Computed values

compound	case	theory	density of states N(E) averaged over approximately EF ± 0.2 eV [states/eV per atom]
Pd	slab model of the (111) surface, about 9 Å thick, with Ag for the outermost Pd	PBEsol	0.764